Simulation summary

* CaPb4S5 in Immm, (010) surface, 8.8 Å film: HSE06 IP 4.7 eV
* Y₃ScO₆ in R3̄, Zn-on-Sc substitution (site 1 of 2), 1 in every 4 substituted: r2SCAN substitution energy E_sub 7.7 eV
* MgYAuAg(110) surface in F4̄3m, d_slab = 7.3 Å: HSE06 (remark: doubtful: it includes the strain energy of another functional's geometry) surface energy 1.0 J/m^2
* HfAuAg in I4mm, neutral interstitial C atom, 27-atom host supercell: r2SCAN N(E) within ~0.4 eV of EF 0.407 states/eV per atom